Computed values

crystal, case, theory, remark, "solute binding energy at the most stable site relative to a substitutional site in bulk Cu, negative if bound [eV]"
Ru impurity in the Σ17 (410)/[001] symmetrical tilt grain boundary of fcc Cu, one segregated atom for every 0.79 nm² of boundary, r2SCAN, this method missed its lab check, -0.29